DFT results

| Compound | Space group | System | Method | Remark | Result |
|---|---|---|---|---|---|
| hexagonal Ti₆AlSb₂ | P6̄2m | - | SevenNet-l3i5 (machine-learned potential) | doubtful: it relaxed to a cell whose proportions differ from the given one's by over 8% | elastic constant C44 51.05 GPa; Poisson's ratio (Hill average) 0.408; longitudinal speed of sound in a polycrystal 5.089 km/s; transverse speed of sound in a polycrystal 2.003 km/s; elastic Debye temperature 256.9 K |
| monoclinic Cd₆Te₅Se | Cm | - | HSE06 hybrid DFT | - | formation energy -0.62 eV/atom |
| cubic ordered FrBa₀.₅Sr₀.₅F₃ | Fm3̄m | - | r2SCAN meta-GGA | - | computed band gap 6.29 eV |
| orthorhombic Ta₇Al | Cmmm | - | WC | doubtful: the average over energy may be far from the value at the Fermi level itself, and can even change the other way | density of states within about 0.2 eV of the Fermi level 1.092 states/eV per atom |
| trigonal CaZn₂As₂ | P3̄m1 | under biaxial strain of -3% in the (0001) plane, other dimensions fixed | DFT-LDA | - | hole mass (harmonic mean over directions) 0.149 m_e |
| rhombohedral Hf₂Cr₃Pt | R3̄m | - | DFT (PBEsol) | - | formation energy -0.33 eV/atom |
| CaGeF6 | R-3m | - | RPA@r2SCAN | - | energy relative to the R-3 structure 66.08 meV/atom |
| rhombohedral Zn₃MoO₆ | R3 | -2% equibiaxial strain in (0001) | r2SCAN meta-GGA | - | strain normal to the (0001) plane 1.239 % |
| marcasite-type RuN₂ | - | uniaxial strain ε = +3% along [001] | r2SCAN meta-GGA | - | energy relative to the unstrained cell 9.053 meV/atom; uniaxial stress, positive in tension 10.55 GPa |
| orthorhombic WAlS₄ | Cmmm | - | optB88-vdW | - | volume 19.2 Å³/atom |
| RbKCaSnO4 | P2/m | - | r2SCAN meta-GGA | - | computed band gap 2.80 eV |
| tetragonal CaPtSiN | P4/nmm | - | DFT (PBEsol) | - | formation energy -1.10 eV/atom |
| monoclinic FeCr₂S₄ | C2/m | - | OFR2 | - | density of states within about 0.2 eV of the Fermi level 0.683 states/eV per atom |
| BaPdAgIn | R3m | - | r2SCAN meta-GGA | - | lattice constant a 4.748 Å; lattice constant c 16.86 Å; density 7.062 g/cm³; mean distance to the nearest neighbour 2.895 Å |
| trigonal Cd₂HgZn₃S₆ | P3m1 | - | optB86b-vdW | - | formation energy -0.69 eV/atom |
| orthorhombic Mg₅Hg₂S₆Se | Imm2 | - | r2SCAN meta-GGA | - | computed band gap 1.25 eV |